Simulation summary

- CuAl3 [Pm-3m], (111) surface, 9.0 Å film: r²SCAN WF 4.01 eV
- trigonal S8 Sn1 Zr3 [P-3m1, trigonal], atomically thin sheet, 2 layers thick: PBE+D3(BJ) WF 6.51 eV
- CoCuSi4 [R-3m], (11-20) surface, 3.9 Å film: GGA-PBEsol WF 4.61 eV
- orthorhombic Cu2 Ni1 (010) [Immm, orthorhombic], 9.0 Å thick layer: GGA-PBEsol WF 4.72 eV
- Al1 Co1, slab model of the (110) surface, ca. 10 Å thick: GGA-PBEsol WF 4.96 eV
- AlN [Fm-3m], (110) surface, 4.3 Å film: BLYP WF 4.17 eV; vs measured: AlN (P63mc): work function 4.7 eV
- marcasite-type FeP2 (010) [Pnnm, orthorhombic], 16.8 Å thick layer: DFT-LDA (remark: doubtful) WF 5.43 eV
- NbW [Cmmm], (100) surface, 8.0 Å film: GGA-PBE WF 3.81 eV
- monoclinic Rh1 Ru2 (001) [C2/m, monoclinic], 12.3 Å thick layer: GGA-PBEsol WF 5.07 eV
- B2 AuMg (110), 13.8 Å thick layer: GGA-PBEsol WF 4.19 eV
- orthorhombic Hf1 N3 Zr2 (001) [Immm, orthorhombic], 9.6 Å thick layer: GGA-PBEsol WF 2.81 eV
- AuCu3-type YIn3 [Pm-3m], (111) surface, 7.9 Å film: r²SCAN WF 3.94 eV
- RuPdSi4 [R-3m], (11-20) surface, 8.1 Å film: GGA-PBE WF 4.62 eV
- B27 TiSi (010), 7.2 Å thick layer: GGA-PBE WF 3.90 eV
- monoclinic ordered Sc0.5In0.5N (010) [C2/m, monoclinic], 8.2 Å thick layer: GGA-PBE WF 4.21 eV
- orthorhombic Ge1 Si3 Ta1 W1 (010) [Amm2, orthorhombic], 6.9 Å thick layer: MS2 WF 4.33 eV
- hexagonal Mo1 Ru1 (11-20) [P-6m2, hexagonal], 6.9 Å thick layer: GGA-PBE WF 4.13 eV
- orthorhombic Sc1 Si2 V1 (100) [Pmn21, orthorhombic], 5.4 Å thick layer: GGA-PBE WF 3.83 eV
- NbSiAs [P4/nmm], (100) surface, 7.0 Å film: GGA-PBE WF 4.44 eV
- rhombohedral Cl1 Y1 [R-3m, rhombohedral], atomically thin sheet, layer count 1: DFT-LDA WF 5.05 eV
- tetragonal Al3 Au1 La1 (100) [I4mm, tetragonal], 8.7 Å thick layer: vdW-DF-cx WF 3.78 eV
- Pd4Ni2Si3 [Amm2], (010) surface, 10.6 Å film: r²SCAN WF 4.72 eV
- Co1 Hf1, slab model of the (110) surface, thickness of about 9 Å, with substitution of the outermost Hf by Fe: GGA-PBEsol WF 4.60 eV
- Ni2GeSi [P21], (100) surface, 9.3 Å film: GGA-PBE WF 4.57 eV
- Pt2GeSi [P21/m], (010) surface, 7.3 Å film: GGA-PBE WF 4.74 eV
- face-centered tetragonal In (110), 14.6 Å thick layer: GGA-PBE WF 3.85 eV; vs measured: In (I4/mmm): work function 4.1 eV (approximate)
- Nb (001), 16.5 Å thick layer: rev-vdW-DF2 WF 3.74 eV; vs measured: work function 4.02 eV (bcc, single crystal, (001) face)
- HfNbCN [P3m1], (11-20) surface, 4.6 Å film: GGA-PBE WF 3.76 eV
- rutile RuO2 (001), 4.6 Å thick layer: GGA-PBE WF 4.34 eV; vs measured: RuO2 (tetragonal, P42/mnm): work function 5.2 eV
- rhombohedral C1 N1 Ti2 (11-20) [R-3m, rhombohedral], 4.5 Å thick layer: r²SCAN WF 3.69 eV
- Ba1 Sn2 Zn2, slab model of the (100) surface, thickness of about 7 Å, with substitution of the outermost Ba by Na: WC WF 4.10 eV
- orthorhombic Co1 Ni1 Si4 (100) [Pmmn, orthorhombic], 3.8 Å thick layer: GGA-PBEsol WF 4.71 eV